Calculated properties

* CrCu2O4V in P2/m, #10: r2SCAN theoretical Eg (direct) 0.76 eV
* YCu2Si in Pnma: r2SCAN formation energy -0.45 eV/atom